Computed values

RPBE//r²SCAN+rVV10 predicts that the etch reaction Cu(s) + Hhfac(g) + PMe3(g) → Cu(hfac)(PMe3)(g) + 0.5 H2(g) of bulk Cu (space group Fm-3m) (remark: only r2SCAN+rVV10 has a lab check's verdict) has an overall reaction energy per atom removed of -0.15 eV.